Calculated properties

Compound  Symmetry  experiment  Method  Remark  net spin moment [μ_B/atom]
Ag2TeI6  C2  -  DFT-r2SCAN  -  0.0
CuRe2Nb3Ti2  P4/mmm  -  DFT-r2SCAN  -  0.1
InCu6O8Cl  Fm-3m  -  DFT-r2SCAN  -  0.2
NiBr2Cl2  P-3m1  -  r2SCAN+rVV10  the magnetic order is undecided  0.4
RuCu3Pb4O12  R3  -  DFT-r2SCAN  -  0.0
MnBaNa2O4F  I4/mcm  -  DFT-r2SCAN  -  0.0
LiBaBi  P4/nmm  -  r2SCAN+rVV10  -  0.0
TiIn2CuO6  Pmma  -  r2SCAN+U  -  0.0
NiCuF6  P-1  -  DFT-HSE06  -  0.1
Ni4CaNaAs4  P4/mmm  -  r2SCAN+rVV10  -  0.0
PtRbP  P-6m2  -  r2SCAN+rVV10  -  0.0
HfMoO7Te  P3m1  -  r2SCAN+D4  -  0.0
BeSrP4O12  C2  -  DFT-HSE06  -  0.0
CrO2  Pmmn  CrO2 (tetragonal, P42/mnm): saturation moment per atom 0.667 μB (low temperature)  DFT-PBE  -  0.7
Cu2GaAlS4  Pmn21  -  DFT-r2SCAN  -  0.0
Ti2K6S9  P2  -  r2SCAN+rVV10  -  0.0